Calculated properties

r²SCAN+rVV10 run on Im-3m Cr(110) on P21/m HfS3(001) (remark: this method failed a lab check: work of separation) finished: work of separation = 2.18 J/m²
r²SCAN+rVV10 with HSE06 band edges run on copper gallium sulfide (110) (I-42d) covered by Y3TaO7(100) (C222_1) finished: valence offset (film less substrate) = -1.67 eV, conduction offset (film less substrate) = 1.21 eV
an optimally tuned hybrid (PBE-based, with a spin-orbit correction) run on Pb2(SO4)F2 (space group C2/c, No. 15) finished: computed excess of the least direct gap over the band gap, by the optimally tuned hybrid = 0.14 eV
DFT (r2SCAN) run on InTi4N3 (space group P6_3/mmc, No. 194) finished: volume = 11.8 Å³ per atom
r²SCAN+rVV10 run on V3Sn(110) (Pm-3n)/Nb3Si2(110) (P4/mbm) interface, coincidence cell 2 finished: work of separation = 5.32 J/m², shortest distance across = 2.39 Å, contact potential = -0.772 eV
r²SCAN+rVV10 run on GeS on ZrSeS finished: binding energy = 16.3 meV/Å², spacing = 3.21 Å, interface dipole = -0.137 eV
r²SCAN+rVV10 with HSE06 band edges run on Pnma GeS(100) on R-3m Sb2Te3(0001) finished: valence offset (film less substrate) = -0.323 eV, conduction offset (film less substrate) = 1.15 eV
r²SCAN+rVV10 with HSE06 band edges run on tungsten diselenide (0001) (P6_3/mmc) covered by RbNdO2(0001) (R-3m) (remark: 4f levels left out) finished: valence offset (film less substrate) = 0.231 eV, conduction offset (film less substrate) = 3.60 eV